First-principles data

At the r2SCAN+rVV10 level, the C₆H₅Br₃Se (110) surface (space group C2/c) (H termination above H₂Br₂) shows a position of filled surface states above the valence band edge of 0.13 eV and an azimuthally averaged tensile surface stress of -0.1 N/m.

At the r2SCAN level, a defect pair of a B-for-C substitution and a Si monovacancy in 4H-silicon carbide (remark: B_C–v_Si(-1) can rearrange into a lower defect; B_C–v_Si can rearrange into a lower defect; v_Si can rearrange into a lower defect) shows a pair binding energy (isolated defects minus complex) for (B_C-V_Si) (q = -1) from B_C (q = -1) + V_Si (q = 0) of 1.33 eV.

According to HSE06, a defect pair of a C-for-N substitution and a Zn-for-Al substitution in AlN (aluminum nitride) (remark: another spin is within 0.1 eV) has a magnetic moment (q = 0) of 0 μ_B.

According to HSE06, F on O's site next to interstitial H in rhombohedral LaAlO3 (space group R-3c) has a magnetic moment (q = +2) of 0 μ_B and a magnetic moment (q = 0) of 0 μ_B.

At the r2SCAN with HSE06 band edges level, the H interstitial in V₂O₅ (vanadium pentoxide) (space group Cc) (remark: further charges may be stable) shows an unpaired electron number in the q = +1 state of 0.00 and an unpaired electron number in the q = 0 state of 1.

At the r2SCAN with HSE06 band edges level, an O-for-P substitution in PtSi₃P₂ (space group P1) (at (0.94, 0.56, 0.6), Wyckoff 1a) shows a photoluminescence linewidth at 300 K for recombination of a valence-band hole with the defect in charge state 0 of 0.26 eV.

At the r2SCAN level, the (01-2) surface of ZnVO3 (space group P-1) (ending in 2 O over ZnV, 2 O and VO2, from the bulk band edges) shows a conduction band minimum below the vacuum level of 4.84 eV.

At the r2SCAN with HSE06 band edges level, a N-for-O substitution in rhombohedral barium titanate (space group R3m) shows a spectral width of the emission at T = 300 K (e⁻ capture, initial q = 0) of 0.64 eV.

At the r2SCAN level, the Na₂In (001) surface (space group C222₁) (Na termination above Na, Na and In) shows a work function of 2.36 eV.

According to r2SCAN, the Ca₂P₂S₆ (100) surface (space group P2₁/c) (S termination above S and Ca, from the bulk band edges) has a conduction band minimum below the vacuum level of 2.79 eV.

At the r2SCAN level, a defect pair of a N-for-P substitution and an In monovacancy in InP (indium phosphide) (remark: N_P–v_In can rearrange into a lower defect) shows a minimum energy found with respect to the nearest pair for charge -3 and defect–defect distance 4.9 Å of 0.21 eV.

According to HSE06, Si on Sb's site in Sr2ScSbO6 (space group P21/c) has a (0/-) acceptor level above the valence band of 1.10 eV and a (0/-) acceptor level below the conduction band of 4.60 eV.

At the r2SCAN+rVV10 level, the wurtz-stannite AgCd₂GaSe₄ (110) surface (space group Pmn2₁) (Ag termination above Se, from the bulk band edges) shows an IP of 5.78 eV.

According to r2SCAN on a learned potential's paths, migration of the S vacancy in La₃FeAlS₇ (space group P6₃) (ion charge: -2, path: the easiest that leads in all three directions) has a 3D migration barrier of 1.18 eV.

At the r2SCAN level, Hf in dilute solid solution in Sc₃Fe₂Si₃ (space group Cmcm) (remark: it replaces Sc; with a chemical potential of -0.8 eV for the replaced atom) shows a heat of solution with respect to the pure elemental solute of -0.80 eV.

According to r2SCAN with HSE06 band edges, Cl on O's site in Y3O4Br (space group Cmcm) (site 4c at 0 0.57 0.25) (remark: further charges may be stable) has a (+/0) donor level above the valence band of 4.87 eV, a (+/0) donor level below the conduction band of 0.91 eV, a (0/-) acceptor level above the valence band of 5.35 eV and a (0/-) acceptor level below the conduction band of 0.43 eV.